{"formula": "O interstitial near the amorphous SiO2/amorphous InGaZnO4 interface", "case": "1.8 Å into the amorphous InGaZnO4 from interface 1, bonded to 1 In + 1 Si + 1 Zn at charge +2, bonded to 1 In + 1 Si + 1 Zn at charge -2", "xc": "HSE06", "remark": "one site in one model; the defect moves or rebonds away from this site; not converged with the cell's size; its depth differs with its charge; this method missed its lab check", "ε(+2/+1) − E_VBM, a-InGaZnO4 [eV]": 0.97, "(+2/+1) charge transition level below the CBM of amorphous InGaZnO4 [eV]": 1.65, "ε(+2/+1) − E_VBM, a-SiO2 [eV]": 1.37, "(+2/+1) charge transition level below the CBM of amorphous SiO2 [eV]": 6.10}